Computed values

Task: estimate the r²SCAN+rVV10 result for C24H26Co [P-1, triclinic].
Answer: local magnetic moment on Co 0.80 Bohr magnetons

Q: What does r²SCAN+rVV10 give for Tl2CaCl3F [Immm, orthorhombic]?
A: The energy offset between the first and second valence bands is 0.13 eV.